{"compound": "AgCrO2", "space_group": "P2/m", "method": "RPBE", "harmonic mean of the directional hole effective masses [m₀]": 2.677, "largest on-site spin moment [Bohr magnetons]": 2.583}
{"compound": "TiZrSeS3O2", "system": "2D slab, in-plane strain: +4%, biaxial", "method": "PBEsol", "harmonic mean of the directional hole effective masses [m₀]": 0.412, "E_strained − E_unstrained [meV per atom]": 23.37, "average in-plane stress (tensile positive) [N/m]": 4.361}
{"compound": "La2BiF2Cl", "space_group": "P4mm", "method": "PBE", "remark": "doubtful: the gap is so narrow that the bands may be inverted", "harmonic mean of the directional hole effective masses [m₀]": 0.229}
{"compound": "4H-carborundum", "system": "+2% biaxial strain in (11-20), no Poisson relaxation", "experimental value": "unstrained SiC (4H, P63mc): hole mass 1 m_e (300 K)", "method": "GFN1-xTB (tight binding)", "harmonic mean of the directional hole effective masses [m₀]": 0.983, "E_strained − E_unstrained [meV per atom]": 13.76, "avg. in-plane stress (+ = tension) [GPa]": 9.383}
{"compound": "tetragonal zirconium oxide (ZrO2)", "space_group": "P42/nmc", "system": "(100)-plane biaxial strain: -1.5%", "method": "RPBE", "remark": "doubtful", "harmonic mean of the directional hole effective masses [m₀]": 1.525}
{"compound": "La2MnSe2Te2", "system": "2D slab", "method": "r2SCAN", "harmonic mean of the directional hole effective masses [m₀]": 0.567, "largest on-site spin moment [Bohr magnetons]": 4.450}
{"compound": "monoclinic B4P2AsSb", "space_group": "Cm", "method": "LDA", "harmonic mean of the directional hole effective masses [m₀]": 0.268}
{"compound": "tetragonal Al2ScLaO6", "space_group": "P4/mmm", "method": "PBE", "harmonic mean of the directional hole effective masses [m₀]": 0.851}
{"compound": "rhombohedral ordered Cd0.5Zn0.5Te", "space_group": "R3m", "system": "(0001)-plane biaxial strain: -1%", "method": "PBE", "harmonic mean of the directional hole effective masses [m₀]": 0.159, "E_strained − E_unstrained [meV per atom]": 1.617, "avg. in-plane stress (+ = tension) [GPa]": -0.776}
{"compound": "orthorhombic NbTaO5", "space_group": "Pmc21", "system": "+1.5% [010] uniaxial strain, lateral dimensions fixed", "method": "PBE", "remark": "doubtful", "harmonic mean of the directional hole effective masses [m₀]": 5.186}
{"compound": "rhombohedral Ga2InAlS6", "space_group": "R3", "system": "[0001], [1-100] shear strain component = +1.8%", "method": "PBEsol", "remark": "doubtful", "harmonic mean of the directional hole effective masses [m₀]": 0.627}
{"compound": "orthorhombic LiNaB2H8", "space_group": "Amm2", "method": "PBEsol", "harmonic mean of the directional hole effective masses [m₀]": 1.299}
{"compound": "ScInAlN3", "space_group": "I4mm", "method": "PBE", "harmonic mean of the directional hole effective masses [m₀]": 0.701}
{"compound": "trigonal ordered Mg0.5Zn0.5O", "space_group": "P3m1", "system": "(10-10)-plane biaxial strain: -1%", "method": "PBEsol", "harmonic mean of the directional hole effective masses [m₀]": 1.237, "E_strained − E_unstrained [meV per atom]": 2.026, "avg. in-plane stress (+ = tension) [GPa]": -3.488}
{"compound": "Sr2HfSnO6", "space_group": "I4/m", "method": "PBE", "remark": "doubtful", "harmonic mean of the directional hole effective masses [m₀]": 2.012}
{"compound": "HfZrGe2O8", "space_group": "P2", "method": "TPSS", "harmonic mean of the directional hole effective masses [m₀]": 1.587}
{"compound": "monoclinic Ge2HfN4", "space_group": "Pm", "method": "PBEsol", "remark": "doubtful", "harmonic mean of the directional hole effective masses [m₀]": 1.326}
{"compound": "tetragonal SnLiCsN2", "space_group": "P-4m2", "system": "+1% biaxial strain in (001), no Poisson relaxation", "method": "r2SCAN", "remark": "doubtful", "harmonic mean of the directional hole effective masses [m₀]": 1.607}
{"compound": "trigonal cadmium(II) sulfide (CdS)", "space_group": "P3m1", "system": "+3% biaxial strain in (0001), no Poisson relaxation", "experimental value": "unstrained CdS (phase not stated): hole mass 0.81 m_e (1.7 K, cyclotron resonance)", "method": "PBEsol", "harmonic mean of the directional hole effective masses [m₀]": 0.295, "E_strained − E_unstrained [meV per atom]": 17.00, "avg. in-plane stress (+ = tension) [GPa]": 3.735}
{"compound": "tetragonal SnTiSr2O6", "space_group": "I4/m", "system": "(100)-plane biaxial strain: -4.5%", "method": "optB88-vdW", "remark": "doubtful", "harmonic mean of the directional hole effective masses [m₀]": 1.642}
{"compound": "Ga6P2As3Sb", "space_group": "Cm", "method": "PBE", "remark": "doubtful: the gap is so narrow that the bands may be inverted", "harmonic mean of the directional hole effective masses [m₀]": 0.094}
{"compound": "trigonal ordered Ga0.625Al0.375Se", "space_group": "P3m1", "system": "(0001)-plane biaxial strain: +3%", "method": "PBE+D3", "harmonic mean of the directional hole effective masses [m₀]": 0.191}
{"compound": "monoclinic ordered GeS0.5Te0.5", "space_group": "Cm", "method": "PBE", "remark": "doubtful", "harmonic mean of the directional hole effective masses [m₀]": 0.084}
{"compound": "hexagonal zinc telluride (ZnTe)", "space_group": "P63mc", "experimental value": "ZnTe (F-43m): hole mass 0.6 m_e (300 K)", "method": "PBE+D3", "harmonic mean of the directional hole effective masses [m₀]": 0.217}
{"compound": "rhombohedral AlInSc3N5", "space_group": "R3m", "system": "(0001)-plane biaxial strain: +1%", "method": "r2SCAN", "harmonic mean of the directional hole effective masses [m₀]": 0.612, "E_strained − E_unstrained [meV per atom]": 3.306, "avg. in-plane stress (+ = tension) [GPa]": 4.903}
{"compound": "Ba3GeSe4", "space_group": "Pm-3m", "method": "PBEsol", "harmonic mean of the directional hole effective masses [m₀]": 0.451, "G_VRH [GPa]": 22.25, "VRH Young's modulus [GPa]": 56.83, "elastic modulus C11 [GPa]": 101.6, "elastic modulus C12 [GPa]": 12.98}
{"compound": "orthorhombic Al2ScYN4", "space_group": "Pmm2", "system": "uniaxial [100] strain of -1.5%", "method": "PBEsol", "harmonic mean of the directional hole effective masses [m₀]": 0.417, "E_strained − E_unstrained [meV per atom]": 3.363, "axial stress under uniaxial loading (tensile positive) [GPa]": -6.662}
{"compound": "monoclinic LiAsP3O10H", "space_group": "C2", "method": "PBE", "harmonic mean of the directional hole effective masses [m₀]": 1.216}
{"compound": "trigonal Zn3Cd2MgSe6", "space_group": "P31m", "system": "uniaxial [1-100] strain of +1.2%", "method": "PBEsol", "harmonic mean of the directional hole effective masses [m₀]": 0.282}
{"compound": "B2PN", "space_group": "P-4m2", "method": "r2SCAN", "harmonic mean of the directional hole effective masses [m₀]": 0.276}
{"compound": "orthorhombic Cu2TlBr3", "space_group": "Cmcm", "system": "at the lattice parameters of CsCu2Br3", "method": "PBEsol", "harmonic mean of the directional hole effective masses [m₀]": 2.181}
{"compound": "orthorhombic InSc2N3", "space_group": "Immm", "method": "AM05", "remark": "doubtful", "harmonic mean of the directional hole effective masses [m₀]": 0.577}